When ZrTe (space group P6̄m2, no. 187) (+2.4% uniaxial strain parallel to [112̄0]) is calculated with DFT (r2SCAN), the calculated band gap Eg is 0.0 eV.
When CaNbVO₆ (space group P1̄, no. 2) (P1̄ ordered phase, 33% dissimilar pairs) is calculated with hybrid DFT (HSE06), the calculated band gap Eg is 4.4 eV.
We ran revTPSS on Pb₂STe (space group R3m, no. 160) ((0001)-plane biaxial strain: +1%) and found that its calculated band gap Eg is 0.6 eV.
We ran DFT (r2SCAN) on Ca₄SbAsBr₂ (space group I4̄m2, no. 119) and found that its calculated band gap Eg is 1.7 eV.
We ran DFT (r2SCAN) on KPbBr₃ (space group R3̄c, no. 167) and found that its calculated band gap Eg is 2.7 eV.
We ran AK13 on C₈H₁₈N₂O₄ (space group C2/m, no. 12) (at p = 4.5 GPa) and found that its calculated band gap Eg is 5.4 eV.
When LuAlH6 (space group R-3m) (on the lattice of NdAlH6) is calculated with hybrid DFT (HSE06), the calculated band gap Eg is 2.9 eV.
When SbSe₂ (space group Pa3̄, no. 205) is calculated with HSE12, the calculated band gap Eg is 0.0 eV.
We ran r2SCAN+D3(BJ) on CoSnBi (space group R3̄m, no. 166) and found that its calculated band gap Eg is 0.0 eV.
As measured, TaSeS (1T, P-3m1) has a band gap of 0 eV (a metal, no gap). We ran mBEEF on TaSeS (space group R3m) (R3m order with 30% unlike pairs) and found that its calculated band gap Eg is 0.0 eV.
We ran OFR2 on TiOsFeAl (space group F-43m) (+3.6% biaxial strain in the (001) plane, other dimensions held) and found that its calculated band gap Eg is 0.0 eV.
We ran OFR2 on MgCdSSe (space group R3m, no. 160) (+0.75% uniaxial strain parallel to [0001]) and found that its calculated band gap Eg is 1.4 eV.
We ran DFT (PBEsol) on Ca2Co2Cu (space group Immm) (spins 120° spiral) and found that its calculated band gap Eg is 0.0 eV.
When SrCd5P4 (space group P-3m1) is calculated with HSEsol, the calculated band gap Eg is 0.5 eV.
When GePtS2Te2 (space group P-3m1) (on the lattice of GeSnS2Te2) is calculated with rev-vdW-DF2, the calculated band gap Eg is 0.0 eV.
When Nb₄Se₃S₅ (space group Cm, no. 8) (Cm ordered phase, 58% dissimilar pairs) is calculated with HISS, the calculated band gap Eg is 0.0 eV.